{"compound": "Sn2Pb2SeTe3", "space_group": "#65", "system": "at 3 GPa", "method": "LDA", "computed band gap [eV]": 0.0}